Simulation summary

## HfGeTe, (100) film, t ≈ 10 Å, outermost Ge atoms replaced with Pb
DFT-LDA results
work function Φ: 4.5 eV

## Hf2WSi2 (100) surface [P4/mbm, tetragonal], 16.5 Å thick
rVV10 results
work function Φ: 4.3 eV

## Sc2Zn (100) surface [I4/mmm, tetragonal], 8.1 Å thick
DFT (PBEsol) results
work function Φ: 3.4 eV

## Si2Se, S_{Se} in a sheet, sublattice concentration 1/16
DFT (PBEsol) results
work function Φ: 4.7 eV

## Pd7Ni5, (100) film, t ≈ 11 Å, outermost Ni atoms replaced with Cu
r2SCAN meta-GGA results
work function Φ: 4.8 eV

## RuCo3Cu (11-20) surface [R3m, rhombohedral], 6.3 Å thick
DFT (PBEsol) results
work function Φ: 4.6 eV

## WSi, (101) film, about 11 Å thick, with C for the outermost Si
DFT (PBEsol) results
work function Φ: 5.0 eV

## SrAuBi2, (100) film, thickness ≈ 7 Å, indices referred to the ordered cell, Eu substituted for the outermost Sr
BEEF-vdW results
work function Φ: 3.9 eV

## YCuPb (10-10) surface [P6_3mc, hexagonal], 7.9 Å thick
HSE03 results
work function Φ: 4.3 eV

## LaRhAsF (101) surface [P4/nmm, tetragonal], 10.9 Å thick
HISS results
work function Φ: 3.7 eV

## NbPdSi (110) surface [Pnma, orthorhombic], 8.1 Å thick
r2SCAN+rVV10 results
work function Φ: 4.2 eV

## Ca3ZnAl3Ge2 (10-10) surface [P-62m, hexagonal], 12.1 Å thick
HISS results
work function Φ: 2.8 eV

## Rh3NiB2 [C2/m], (100) surface, 10.9 Å film
N12 results
work function Φ: 4.5 eV

## Pt4Pd4Bi (100) surface [I4/mmm, tetragonal], 4.2 Å thick
r2SCAN+SOC results
work function Φ: 4.9 eV

## NbPtSi (010) surface [Pnma, orthorhombic], 5.7 Å thick
r2SCAN meta-GGA results
work function Φ: 4.6 eV

## WTiSi2 (100) surface [Pmn2_1, orthorhombic], 7.9 Å thick
r2SCAN meta-GGA results
work function Φ: 4.3 eV